Relaxed structures from a DFT study of these cases:
- a Ga dangling bond (backed by three N) with Ge in place of the Ga near the interface of Si3N4 on the polar faces of Al0.25Ga0.75N
- a Ga dangling bond (backed by three N) near the interface of Si3N4 on the polar faces of Al0.25Ga0.75N

They can include metastable forms and reference structures, such as a clean host or a free molecule. Learned potentials proposed many of the starting structures, and made any amorphous part.

A periodic cell (Al20Ga54GeH20N146Si50, charge +2), relaxed in r2SCAN:
291
Lattice="11.4786 0 0 -0.4415 11.4701 0 -0.3003 -0.2072 23.7841" pbc="T T T"
H 7.247 10.327 0.022
N 10.195 1.203 0.477
N 0.039 6.633 0.541
N 9.173 4.409 0.683
N 6.986 1.983 0.803
N 3.83 2.715 0.845
N 0.747 3.523 0.845
N 6.086 5.028 0.772
N 2.123 8.9 0.844
N 10.56 9.682 0.817
N 4.301 11.083 0.786
N 8.299 7.37 0.915
N 5.238 8.044 0.911
N 1.635 0.42 0.973
N 3.096 5.803 0.965
N 7.46 10.425 1.006
Ga 8.742 2.5 1.231
Ga 10.135 7.857 1.317
Al 9.244 10.97 1.297
Ga 6.531 0.279 1.423
Ga 3.362 0.896 1.44
Al 0.398 1.682 1.353
Ga 5.683 3.194 1.396
Ga 10.948 4.876 1.394
Ga 7.833 5.572 1.439
Al 4.762 6.27 1.446
Ga 1.785 7.05 1.366
Al 0.835 10.187 1.41
Ga 2.573 4.094 1.456
Ga 6.984 8.632 1.532
Ga 3.899 9.331 1.492
N 9.222 10.937 3.224
N 0.352 1.755 3.281
N 8.787 2.517 3.251
N 10.961 4.847 3.311
N 10.097 7.84 3.285
N 0.855 10.075 3.331
N 6.522 0.204 3.383
N 3.488 0.954 3.406
N 5.654 3.322 3.368
N 2.574 4.052 3.415
N 7.822 5.546 3.367
N 4.823 6.33 3.373
N 1.73 7.112 3.372
N 6.946 8.612 3.446
N 3.894 9.321 3.428
Ga 1.675 0.444 3.898
Ga 10.086 1.239 3.926
Ga 6.998 2.017 3.911
Ga 9.198 4.288 3.94
Al 3.04 5.831 3.905
Ga 10.535 9.645 3.911
Ga 3.9 2.756 3.984
Ga 0.796 3.523 3.953
Al 6.086 5.06 3.965
Ga -0.039 6.611 3.98
Ga 8.329 7.341 3.963
Al 5.218 8.075 4.003
Al 2.132 8.851 3.983
Ga 7.456 10.428 3.952
Ga 4.343 11.138 4.024
N 2.997 5.843 5.847
N 1.689 0.457 5.92
N 10.087 1.222 5.888
N 6.987 1.96 5.897
N 0.768 3.548 5.918
N 9.248 4.301 5.9
N 6.104 5.044 5.857
N -0.037 6.558 5.94
N 8.33 7.358 5.909
N 5.192 8.124 5.89
N 2.16 8.845 5.892
N 10.525 9.646 5.871
N 7.422 10.45 5.914
N 3.891 2.746 5.964
N 4.364 11.128 6.018
Al 6.567 0.217 6.503
Ga 3.45 0.958 6.501
Ga 0.362 1.75 6.525
Ga 8.76 2.503 6.497
Ga 5.684 3.265 6.51
Ga 2.553 4.063 6.502
Al 10.973 4.806 6.511
Ga 7.872 5.559 6.486
Ga 4.772 6.316 6.506
Al 1.713 7.089 6.478
Ga 10.105 7.868 6.518
Ga 6.977 8.64 6.492
Al 3.886 9.342 6.499
Ga 0.816 10.119 6.514
Ga 9.207 10.911 6.528
N 6.563 0.219 8.42
N 8.751 2.505 8.448
N 10.988 4.79 8.415
N 7.823 5.553 8.431
N 1.721 7.093 8.377
N 6.94 8.626 8.447
N 3.915 9.3 8.401
N 0.389 1.713 8.508
N 5.641 3.289 8.485
N 2.598 4.016 8.481
N 4.824 6.306 8.478
N 10.098 7.904 8.469
N 0.827 10.16 8.496
N 9.212 10.91 8.492
N 3.421 0.99 8.711
Ga 4.391 11.061 8.95
Al 3.917 2.828 9.029
Ga 9.195 4.316 9.021
Al 6.112 5.038 9.048
Ga -0.047 6.6 9.019
Ga 8.31 7.355 9.008
Al 5.227 8.071 9.025
Al 1.614 0.422 9.053
Ga 10.064 1.234 9.099
Ga 6.989 2.006 9.081
Ga 0.827 3.525 9.121
Ga 3.016 5.825 9.084
Ga 2.14 8.845 9.104
Ga 7.441 10.395 9.083
Ga 10.542 9.673 9.183
N 9.19 4.315 10.946
N -0.019 6.643 10.943
N 8.336 7.382 10.918
N 5.201 8.097 10.914
N 1.687 0.437 11.037
Ge 3.447 0.93 10.98
N 10.072 1.29 11.048
N 3.907 2.716 11.011
N 6.111 4.986 10.95
N 2.964 5.824 11.037
N 4.264 11.058 10.98
N 7.043 1.987 11.056
N 0.815 3.491 11.131
N 2.177 8.804 11.075
N 7.414 10.419 11.052
N 10.564 9.762 11.213
Ga 10.953 4.876 11.53
Ga 6.5 0.203 11.624
Al 8.799 2.585 11.578
Ga 7.859 5.621 11.59
Ga 4.779 6.273 11.566
Ga 10.091 7.893 11.605
Ga 6.981 8.593 11.568
Al 3.911 9.235 11.635
Al 0.332 1.724 11.654
Ga 5.709 3.228 11.672
Al 1.662 7.061 11.679
Ga 2.554 4.082 11.823
Ga 9.128 11.024 11.773
Ga 0.928 10.056 11.916
H 0.285 1.436 13.213
N 6.063 0.092 13.437
N 8.952 2.941 13.382
N 6.978 8.287 13.448
N 10.793 5.201 13.452
N 8.071 5.768 13.5
N 5.003 6.121 13.456
N 1.391 7.157 13.543
N 9.99 7.818 13.492
N 4.059 8.703 13.559
N 5.586 3.15 13.744
N 2.963 4.267 13.66
N 9.018 -0.01 13.796
N 1.584 9.84 13.809
H 6.56 3.421 13.944
H -0.018 4.533 13.877
Si 9.149 4.566 13.941
Si 8.394 7.419 14.016
H 4.251 9.63 13.973
Si -0.217 6.842 14.125
Si 5.493 7.626 14.056
Si 4.557 4.676 14.231
H 0.461 2.64 14.311
Si 2.383 8.336 14.33
H 9.312 10.957 14.357
Si 6.952 11.184 14.489
Si 5.691 1.398 14.554
Si 8.876 1.72 14.571
N 0.558 3.397 14.994
Si 2.177 3.903 15.135
Si 0.901 10.607 15.115
N 7.314 1.388 15.185
N 1.546 0.809 15.37
N 10.676 10.656 15.525
N 9.205 4.313 15.605
N 3.386 2.743 15.701
N 8.463 7.862 15.715
N 4.68 0.493 15.782
N 10.125 1.839 15.759
N 5.689 7.66 15.759
N 6.578 10.178 15.782
N -0.385 6.794 15.868
Si 10.627 3.462 16.035
N 4.707 4.849 15.952
N 2.808 8.045 16.006
Si -0.083 0.808 16.149
Si 3.032 1.188 16.158
H 9.032 5.098 16.22
N 1.95 5.263 16.241
Si 7.037 8.592 16.306
N 1.283 10.016 16.743
Si 9.803 7.584 16.757
Si 4.371 7.933 16.757
Si 5.273 10.867 16.8
Si 4.543 3.359 16.856
H 6.469 2.12 16.981
Si 0.5 5.757 17.012
Si 3.436 5.406 17.065
Si -0.369 10.195 17.152
N 4.237 9.583 17.38
N 11.083 4.213 17.471
Si 2.504 9.167 17.466
N 5.703 2.39 17.601
H 6.813 6.045 17.695
N 2.59 1.362 17.794
N 10.294 8.918 17.793
N -0.137 0.314 17.862
N 9.4 6.429 17.943
N 6.847 0.128 18.039
N 4.051 6.711 17.959
N 7.078 8.777 18.012
N 3.482 4.011 18.054
H 2.039 0.622 18.204
N 0.608 6.753 18.442
H 8.729 2.144 18.551
Si 7.928 5.991 18.655
Si 7.371 10.368 18.747
Si 2.671 2.738 18.806
Si 10.064 3.888 18.915
Si 5.906 1.283 19.031
N 9.652 2.208 18.972
N 8.357 4.428 19.203
Si 10.569 6.514 19.23
N 2.106 8.854 19.194
Si 10.365 0.686 19.281
N 8.98 10.676 19.359
Si 10.109 9.298 19.502
Si 6.502 8.128 19.581
Si 4.274 6.282 19.689
N 4.977 -0.066 19.819
N 1.303 3.03 19.835
Si 1.605 7.271 19.802
N 10.935 4.981 19.936
N 3.827 2.299 19.973
N 5.423 4.905 20.024
N 2.565 5.863 20.134
N 7.499 6.864 20.104
N 4.893 7.928 20.132
N 6.406 2.478 20.248
N 9.899 7.772 20.172
N 6.641 9.757 20.182
Si 7.112 4.049 20.303
N 2.141 0.323 20.367
Si 1.715 10.068 20.443
Si 1.129 4.658 20.479
N -0.029 9.892 20.454
Si 4.897 3.372 20.623
Si 3.773 0.741 20.66
Si 4.78 9.736 20.669
Si 1.125 1.597 20.918
N 10.986 0.938 21.001
H -0.391 10.703 20.973
Si 8.695 7.376 21.328
N 0.704 7.372 21.418
H 0.161 8.235 21.377
N 3.135 9.88 21.539
Si 7.262 10.095 21.782
N 8.366 0.286 22.015
N 7.345 4.329 22.042
N 0.777 4.832 22.192
N 9.547 6.032 22.219
N 8.209 8.749 22.184
H 7.556 0.84 22.318
N 4.069 0.945 22.339
N 4.502 3.651 22.277
N 5.53 10.149 22.273
Si 9.804 1.261 22.371
N 1.664 2.294 22.407
N 10.106 3.04 22.382
H 5.463 6.148 22.403
Si -0.163 6.244 22.501
Si 8.956 4.409 22.69
Si 5.76 4.757 22.8
Si 4.047 10.83 22.816
Si 3.418 2.415 22.905
Si 0.367 3.352 22.902
H 1.899 8.676 23.606
H 10.212 9.451 23.576
H 7.94 7.322 23.688
H 4.964 7.897 23.673

A periodic cell (Al20Ga54GeH20N146Si50, charge +1, net moment 1 μB), relaxed in r2SCAN:
291
Lattice="11.4786 0 0 -0.4415 11.4701 0 -0.3003 -0.2072 23.7841" pbc="T T T"
H 7.261 10.319 0.016
N 10.195 1.202 0.47
N 0.041 6.632 0.537
N 9.173 4.41 0.678
N 6.988 1.982 0.782
N 3.831 2.716 0.834
N 0.748 3.523 0.836
N 6.088 5.028 0.766
N 2.123 8.899 0.835
N 10.56 9.682 0.814
N 4.302 11.081 0.775
N 1.634 0.418 0.947
N 3.099 5.806 0.947
N 8.3 7.371 0.914
N 5.241 8.043 0.906
N 7.464 10.424 1
Ga 8.74 2.499 1.234
Al 0.401 1.68 1.348
Ga 10.137 7.858 1.321
Al 9.246 10.969 1.302
Ga 6.534 0.279 1.418
Ga 3.358 0.895 1.432
Ga 5.686 3.191 1.392
Ga 10.95 4.874 1.394
Ga 7.833 5.573 1.44
Al 4.762 6.27 1.445
Ga 1.789 7.05 1.367
Al 0.836 10.187 1.404
Ga 2.576 4.097 1.451
Ga 6.984 8.633 1.535
Ga 3.899 9.331 1.488
N 8.786 2.515 3.248
N 9.223 10.937 3.224
N 0.353 1.755 3.267
N 10.961 4.845 3.308
N 10.098 7.841 3.285
N 0.856 10.074 3.318
N 6.524 0.206 3.369
N 3.488 0.954 3.383
N 5.659 3.321 3.354
N 2.572 4.055 3.402
N 7.822 5.546 3.365
N 4.822 6.328 3.37
N 1.732 7.111 3.368
N 6.945 8.613 3.446
N 3.894 9.319 3.416
Ga 1.678 0.444 3.902
Ga 10.092 1.24 3.93
Ga 6.995 2.014 3.92
Ga 9.198 4.286 3.942
Al 3.039 5.828 3.914
Ga 10.541 9.647 3.917
Ga 3.899 2.755 3.977
Ga 0.8 3.518 3.956
Al 6.084 5.056 3.967
Ga -0.037 6.609 3.982
Ga 8.329 7.342 3.967
Al 5.213 8.077 4.006
Al 2.133 8.854 3.986
Ga 7.453 10.433 3.958
Ga 4.342 11.141 4.022
N 2.995 5.84 5.848
N 1.686 0.457 5.886
N 10.091 1.224 5.889
N 6.983 1.957 5.9
N 3.892 2.75 5.927
N 0.771 3.543 5.917
N 9.248 4.299 5.898
N 6.102 5.04 5.857
N -0.035 6.557 5.938
N 8.331 7.357 5.909
N 5.187 8.127 5.891
N 2.161 8.849 5.893
N 10.529 9.648 5.874
N 7.418 10.453 5.916
N 4.367 11.126 5.983
Al 6.547 0.212 6.517
Ga 3.449 0.96 6.531
Ga 0.377 1.738 6.538
Ga 8.758 2.499 6.501
Ga 5.667 3.258 6.521
Ga 2.565 4.05 6.511
Al 10.978 4.801 6.513
Ga 7.869 5.555 6.489
Ga 4.77 6.317 6.509
Al 1.716 7.091 6.481
Ga 10.108 7.87 6.521
Ga 6.974 8.641 6.494
Al 3.889 9.361 6.511
Ga 0.824 10.138 6.528
Ga 9.206 10.913 6.531
N 6.533 0.214 8.432
N 8.754 2.5 8.449
N 10.988 4.787 8.414
N 7.819 5.549 8.43
N 1.724 7.09 8.377
N 6.94 8.624 8.445
N 3.917 9.328 8.412
N 3.418 0.993 8.51
N 0.411 1.698 8.521
N 5.622 3.278 8.494
N 2.61 3.998 8.487
N 4.823 6.313 8.476
N 10.101 7.906 8.468
N 0.839 10.182 8.511
N 9.205 10.91 8.49
Ga 9.195 4.311 9.019
Al 6.101 5.029 9.044
Ga -0.044 6.599 9.017
Ga 8.309 7.355 9.005
Al 5.219 8.087 9.021
Ga 4.309 11.132 9.017
Al 1.708 0.447 9.108
Ga 10.08 1.231 9.096
Ga 6.981 1.999 9.079
Al 3.894 2.743 9.066
Ga 0.834 3.516 9.12
Ga 3.018 5.81 9.08
Ga 2.146 8.85 9.1
Ga 7.423 10.403 9.076
Ga 10.552 9.686 9.175
N 9.189 4.312 10.945
N 6.111 4.988 10.945
N -0.02 6.64 10.941
N 8.335 7.378 10.916
N 5.202 8.094 10.912
N 10.07 1.289 11.046
N 3.891 2.695 11.017
N 2.963 5.825 11.033
N 7.413 10.415 11.047
N 4.234 11.075 11.003
N 1.712 0.448 11.063
N 7.04 1.983 11.056
N 0.814 3.49 11.13
N 2.175 8.799 11.074
N 10.557 9.757 11.205
Ga 10.957 4.869 11.522
Ga 6.477 0.189 11.601
Al 0.338 1.712 11.645
Al 8.792 2.58 11.572
Ga 5.685 3.223 11.642
Ga 7.856 5.617 11.581
Ga 4.777 6.273 11.556
Ga 10.092 7.893 11.596
Ga 6.979 8.592 11.559
Al 3.913 9.249 11.615
Ge 3.447 0.934 11.665
Al 1.664 7.06 11.671
Ga 2.576 4.066 11.798
Ga 9.125 11.022 11.755
Ga 0.927 10.075 11.883
H 0.262 1.464 13.215
N 6.079 0.08 13.431
N 8.95 2.941 13.379
N 10.792 5.201 13.446
N 6.979 8.287 13.444
N 8.071 5.768 13.495
N 5.005 6.119 13.45
N 1.392 7.152 13.541
N 9.99 7.817 13.487
N 4.058 8.701 13.552
N 5.586 3.147 13.738
N 2.962 4.271 13.652
N 9.022 -0.008 13.794
N 1.578 9.835 13.804
H 6.562 3.417 13.928
H -0.018 4.534 13.867
Si 9.149 4.566 13.933
Si 8.394 7.417 14.006
Si 5.491 7.625 14.045
H 4.252 9.63 13.962
Si -0.217 6.841 14.114
Si 4.559 4.671 14.219
H 0.458 2.647 14.297
Si 2.382 8.338 14.317
H 9.319 10.961 14.349
Si 5.688 1.393 14.527
Si 6.959 11.185 14.483
Si 8.873 1.72 14.563
N 0.559 3.396 14.991
Si 2.178 3.905 15.121
Si 0.9 10.606 15.105
N 7.31 1.388 15.179
N 1.544 0.807 15.364
N 10.676 10.656 15.522
N 9.206 4.316 15.599
N 3.382 2.745 15.698
N 8.464 7.86 15.709
N 4.68 0.492 15.772
N 10.121 1.839 15.758
N 5.689 7.661 15.752
N 6.584 10.179 15.779
N 4.71 4.848 15.945
N -0.384 6.794 15.863
Si 10.627 3.463 16.026
N 2.808 8.047 16
Si -0.083 0.81 16.139
Si 3.033 1.188 16.145
H 9.039 5.105 16.21
N 1.952 5.262 16.237
Si 7.037 8.591 16.297
Si 9.805 7.585 16.748
Si 4.371 7.933 16.747
N 1.284 10.02 16.74
Si 4.543 3.358 16.845
Si 5.274 10.869 16.787
H 6.461 2.111 16.962
Si 0.501 5.757 17.004
Si 3.439 5.405 17.055
Si -0.367 10.198 17.146
N 4.24 9.584 17.375
N 11.082 4.213 17.465
Si 2.506 9.167 17.455
N 5.704 2.388 17.591
H 6.814 6.046 17.688
N 2.595 1.361 17.786
N 10.296 8.919 17.787
N -0.137 0.316 17.857
N 9.401 6.432 17.937
N 6.851 0.128 18.032
N 3.486 4.011 18.049
N 4.053 6.71 17.951
N 7.081 8.775 18.006
H 2.043 0.621 18.193
N 0.608 6.753 18.437
H 8.739 2.143 18.522
Si 7.929 5.992 18.648
Si 7.372 10.367 18.738
Si 2.672 2.738 18.796
Si 10.065 3.889 18.907
Si 5.91 1.284 19.02
N 9.651 2.208 18.968
N 8.357 4.428 19.196
Si 10.57 6.514 19.224
N 2.108 8.854 19.186
Si 10.366 0.687 19.274
N 8.981 10.676 19.353
Si 10.111 9.299 19.494
Si 6.503 8.129 19.573
Si 4.276 6.282 19.678
N 4.978 -0.062 19.81
N 1.302 3.031 19.825
Si 1.606 7.272 19.794
N 10.934 4.981 19.929
N 3.824 2.302 19.969
N 5.425 4.906 20.015
N 2.566 5.864 20.127
N 7.5 6.865 20.098
N 4.894 7.928 20.124
N 6.405 2.48 20.238
N 9.901 7.773 20.167
N 6.642 9.758 20.173
Si 7.113 4.049 20.297
N 2.141 0.324 20.359
N -0.028 9.893 20.447
Si 1.717 10.069 20.434
Si 1.128 4.658 20.471
Si 4.897 3.374 20.614
Si 3.774 0.743 20.651
Si 4.782 9.738 20.659
Si 1.126 1.599 20.909
N 10.987 0.939 20.994
H -0.389 10.705 20.964
Si 8.697 7.377 21.322
N 0.706 7.372 21.412
H 0.164 8.236 21.372
N 3.136 9.882 21.529
Si 7.262 10.097 21.774
N 8.366 0.287 22.009
N 7.346 4.329 22.035
N 0.776 4.832 22.184
N 9.548 6.032 22.213
N 8.209 8.75 22.175
H 7.56 0.835 22.334
N 4.071 0.946 22.329
N 4.504 3.652 22.268
N 5.53 10.15 22.262
Si 9.805 1.26 22.37
N 1.666 2.297 22.396
N 10.106 3.04 22.375
H 5.466 6.147 22.394
Si -0.162 6.245 22.499
Si 8.957 4.409 22.687
Si 5.762 4.757 22.796
Si 4.048 10.831 22.809
Si 3.421 2.416 22.897
Si 0.368 3.353 22.896
H 1.899 8.672 23.597
H 10.208 9.451 23.573
H 7.941 7.321 23.686
H 4.97 7.894 23.669

A periodic cell (Al20Ga54GeH20N146Si50, charge -1, net moment 1 μB), relaxed in r2SCAN:
291
Lattice="11.4786 0 0 -0.4415 11.4701 0 -0.3003 -0.2072 23.7841" pbc="T T T"
H 7.266 10.332 0.018
N 10.198 1.197 0.478
N 0.045 6.626 0.539
N 9.175 4.403 0.679
N 6.991 1.98 0.777
N 3.833 2.714 0.829
N 0.751 3.518 0.836
N 6.092 5.025 0.76
N 2.126 8.898 0.833
N 10.563 9.68 0.815
N 4.306 11.078 0.777
N 1.636 0.416 0.941
N 3.104 5.806 0.935
N 8.305 7.37 0.914
N 5.245 8.042 0.901
N 7.469 10.425 1.003
Ga 8.742 2.496 1.242
Ga 10.142 7.856 1.326
Al 9.25 10.968 1.311
Ga 6.536 0.28 1.423
Ga 3.36 0.894 1.433
Al 0.405 1.678 1.355
Ga 5.689 3.189 1.392
Ga 2.581 4.098 1.449
Ga 10.953 4.87 1.396
Ga 7.837 5.571 1.44
Al 4.766 6.269 1.442
Ga 1.793 7.048 1.369
Al 0.84 10.188 1.407
Ga 6.988 8.634 1.536
Ga 3.902 9.33 1.49
N 8.79 2.52 3.248
N 9.229 10.942 3.227
N 0.358 1.76 3.267
N 5.663 3.328 3.349
N 10.966 4.85 3.307
N 10.105 7.847 3.285
N 0.862 10.08 3.316
N 6.528 0.213 3.367
N 3.491 0.961 3.377
N 2.577 4.063 3.396
N 7.826 5.552 3.362
N 4.825 6.335 3.364
N 1.737 7.117 3.364
N 6.948 8.619 3.443
N 3.897 9.325 3.413
Ga 1.685 0.45 3.918
Ga 10.098 1.248 3.942
Ga 6.997 2.021 3.933
Al 3.043 5.834 3.923
Ga 10.548 9.654 3.928
Ga 3.904 2.761 3.984
Ga 0.807 3.524 3.965
Ga 9.203 4.291 3.95
Al 6.088 5.063 3.972
Ga -0.031 6.614 3.99
Ga 8.333 7.349 3.972
Al 5.217 8.085 4.01
Al 2.138 8.861 3.993
Ga 7.455 10.441 3.968
Ga 4.344 11.15 4.031
N 2.998 5.854 5.845
N 1.693 0.47 5.885
N 10.096 1.239 5.89
N 6.987 1.97 5.898
N 3.897 2.763 5.92
N 0.777 3.556 5.916
N 9.254 4.31 5.896
N 6.106 5.055 5.854
N -0.029 6.569 5.938
N 8.337 7.373 5.904
N 5.192 8.145 5.885
N 2.166 8.862 5.891
N 10.537 9.661 5.875
N 7.422 10.468 5.916
N 4.37 11.141 5.976
Al 6.546 0.227 6.535
Ga 8.759 2.51 6.52
Ga 5.668 3.271 6.542
Ga 2.573 4.06 6.529
Al 10.984 4.812 6.525
Ga 7.876 5.57 6.496
Ga 4.773 6.337 6.517
Al 1.723 7.107 6.495
Ga 10.114 7.885 6.535
Ga 6.977 8.655 6.505
Al 3.894 9.382 6.527
Ga 9.213 10.927 6.543
Ga 3.454 0.978 6.559
Ga 0.385 1.749 6.559
Ga 0.834 10.155 6.552
N 6.534 0.236 8.432
N 10.993 4.805 8.418
N 7.832 5.573 8.424
N 1.727 7.112 8.38
N 6.947 8.643 8.443
N 3.921 9.357 8.412
N 3.421 1.021 8.505
N 0.419 1.716 8.521
N 8.754 2.517 8.457
N 5.63 3.303 8.494
N 2.616 4.017 8.485
N 4.824 6.346 8.465
N 10.108 7.926 8.472
N 0.85 10.204 8.517
N 9.216 10.929 8.488
Ga 9.198 4.326 9.036
Al 6.104 5.063 9.043
Ga -0.037 6.618 9.034
Ga 8.315 7.378 9.024
Al 5.221 8.122 9.036
Ga 10.089 1.25 9.114
Ga 6.974 2.014 9.118
Al 3.9 2.759 9.126
Ga 0.846 3.53 9.139
Ga 3.024 5.828 9.093
Ga 2.159 8.875 9.123
Ga 7.427 10.429 9.085
Ga 4.301 11.17 9.082
Al 1.728 0.471 9.168
Ga 10.563 9.71 9.197
N 6.124 5.068 10.909
N 8.346 7.406 10.93
N 5.21 8.145 10.918
N 3.903 2.75 11.018
N 9.19 4.329 10.956
N 2.967 5.854 11.03
N -0.013 6.657 10.954
N 7.436 10.435 11.03
N 4.238 11.114 11.01
N 1.693 0.471 11.067
N 10.068 1.311 11.052
N 7.03 2 11.083
N 0.819 3.508 11.132
N 2.188 8.825 11.088
N 10.561 9.768 11.209
Ga 10.968 4.877 11.531
Ga 6.459 0.179 11.619
Al 0.357 1.713 11.647
Al 8.779 2.59 11.587
Ga 7.848 5.642 11.583
Ga 4.782 6.325 11.556
Ga 10.103 7.916 11.614
Ga 6.988 8.63 11.575
Al 3.933 9.325 11.629
Ga 5.674 3.298 11.672
Al 1.679 7.083 11.682
Ga 2.615 4.065 11.795
Ga 9.131 11.04 11.764
Ga 0.949 10.143 11.868
Ge 3.469 1.004 11.993
H 0.238 1.49 13.222
N 8.96 2.939 13.392
N 4.912 6.261 13.45
N 5.673 11.22 13.421
N 10.799 5.203 13.457
N 8.081 5.779 13.496
N 9.999 7.822 13.508
N 6.999 8.315 13.465
N 5.655 3.514 13.579
N 1.401 7.157 13.552
N 4.043 8.779 13.578
N 2.955 4.312 13.658
N 9.047 -0.033 13.791
N 1.544 9.825 13.824
H 6.61 3.702 13.872
H -0.011 4.532 13.873
Si 9.149 4.563 13.933
H 4.224 9.728 13.947
Si 8.398 7.418 14.013
Si 5.473 7.714 14.049
Si -0.204 6.841 14.12
Si 4.58 4.752 14.164
H 0.446 2.631 14.29
Si 2.388 8.354 14.319
H 9.358 10.959 14.336
Si 5.492 1.126 14.395
Si 6.983 11.097 14.485
Si 8.8 1.694 14.55
N 0.557 3.37 14.998
N 7.218 1.306 15.067
Si 2.194 3.87 15.106
Si 0.883 10.592 15.125
N 1.505 0.789 15.401
N 9.207 4.32 15.601
N 10.659 10.623 15.557
N 3.37 2.688 15.692
N 8.471 7.833 15.729
N 4.607 0.302 15.825
N 10.069 1.818 15.768
N 5.69 7.651 15.764
N 6.618 10.147 15.842
N 4.694 4.833 15.923
N -0.373 6.779 15.877
Si 10.614 3.436 16.013
N 2.812 8.042 16.013
Si -0.123 0.792 16.143
Si 3.025 1.13 16.156
H 9.063 5.115 16.207
N 1.951 5.221 16.256
Si 7.045 8.558 16.323
Si 4.554 3.316 16.779
Si 9.816 7.569 16.757
Si 4.371 7.891 16.764
N 1.288 10.008 16.77
Si 5.258 10.794 16.813
H 6.392 1.977 16.863
Si 0.505 5.724 17.005
Si 3.45 5.357 17.05
Si -0.363 10.184 17.171
N 5.699 2.318 17.538
N 11.067 4.183 17.465
Si 2.516 9.142 17.463
N 4.263 9.502 17.464
H 6.81 6.033 17.702
N 2.591 1.322 17.804
N 10.308 8.897 17.812
N -0.156 0.301 17.877
N 9.402 6.418 17.949
N 6.861 0.087 18.049
N 3.524 3.963 18.037
N 4.05 6.664 17.96
N 7.102 8.727 18.038
H 2.01 0.6 18.2
N 0.609 6.718 18.45
H 8.755 2.113 18.477
Si 7.931 5.977 18.653
Si 7.378 10.329 18.748
Si 2.677 2.713 18.78
Si 10.059 3.863 18.902
Si 5.923 1.258 18.988
N 9.63 2.184 18.993
N 8.354 4.41 19.193
Si 10.57 6.488 19.229
N 2.099 8.825 19.206
Si 10.354 0.665 19.287
N 8.979 10.646 19.385
Si 10.115 9.275 19.512
Si 6.5 8.097 19.591
Si 4.271 6.256 19.676
N 4.978 -0.075 19.815
N 1.295 3.009 19.815
Si 1.606 7.244 19.798
N 10.924 4.952 19.936
N 3.792 2.295 19.998
N 5.427 4.889 20.023
N 2.563 5.832 20.135
N 7.502 6.835 20.118
N 4.893 7.895 20.144
N 6.391 2.464 20.212
N 9.907 7.747 20.183
N 6.636 9.729 20.187
Si 7.108 4.028 20.287
N 2.14 0.298 20.378
Si 1.717 10.043 20.447
Si 1.123 4.631 20.465
N -0.029 9.868 20.478
Si 4.891 3.356 20.604
Si 3.773 0.731 20.651
Si 4.782 9.722 20.659
Si 1.128 1.583 20.905
N 10.986 0.923 21.005
H -0.387 10.688 20.985
Si 8.699 7.353 21.329
N 0.711 7.35 21.424
H 0.174 8.217 21.383
N 3.14 9.86 21.541
Si 7.262 10.075 21.779
N 8.369 0.266 22.024
N 7.35 4.3 22.031
N 0.774 4.814 22.183
N 9.549 6.012 22.223
N 8.21 8.728 22.185
N 4.072 0.931 22.333
N 4.513 3.636 22.266
N 5.532 10.134 22.271
H 7.565 0.808 22.363
Si 9.808 1.245 22.375
N 1.667 2.285 22.394
N 10.107 3.023 22.382
H 5.481 6.133 22.387
Si -0.159 6.227 22.501
Si 8.958 4.39 22.687
Si 5.769 4.741 22.788
Si 4.051 10.818 22.811
Si 3.424 2.404 22.891
Si 0.37 3.337 22.896
H 1.903 8.671 23.595
H 10.208 9.45 23.574
H 7.949 7.329 23.687
H 4.975 7.898 23.665
